| Formula | Symmetry | System | Method | Remark | Result |
|---|---|---|---|---|---|
| Ga₂AlP₃ | #119 | - | optB88-vdW | doubtful: it includes the strain energy of another functional's geometry | energy relative to the C222 ordering -0.391 meV atom⁻¹ |
| ordered Hf₀.₅Ti₀.₅TaO₄ | #21 | - | DFT (LDA) | - | largest on-site spin moment 0.840 Bohr magnetons |
| Sc₂AlN₃ | #71 | +1% (001) biaxial strain | DFT-PBEsol | doubtful | electron band mass 0.30 m0 |
| SnGe2Si3N8 | Pm | +1.2% biaxial strain in the (001) plane | DFT-PBEsol | doubtful | hole effective mass (harmonic mean over directions) 1.382 m0 |